When InSc2AlO6 (R3) (+1.5% biaxial strain in the (0001) plane, other dimensions held) is calculated with LDA, the energy relative to the unstrained cell is 7.601 meV/atom and the mean in-plane stress, positive in tension is 7.393 GPa.